DFT results

crystal	symmetry	theory	result
LaCeS2F2	P4mm	r2SCAN	site moments (Ce) 0.96 μB
HgPaCl4	Imma	r²SCAN+rVV10	site moments (Pa) 0.91 μB
CsGaCrF6	Imma	r²SCAN+U	site moments (Cr) 3.14 μB
WSi2O6	C2/c	r²SCAN+U	site moments (W) 0.91 μB
RbGaPaCl6	P-31c	r²SCAN+rVV10	site moments (Pa) 0.93 μB
orthorhombic ytterbium trifluoride	-	r2SCAN	site moments (Yb) 0.98 μB
Sc4SnSbN	Cmcm	r2SCAN	site moments (Sn) -0.05 μB; site moments (Sb) -0.04 μB; site moments (N) -0.04 μB
K2AgS8O26	P-1	r2SCAN	site moments (Ag) 0.47 μB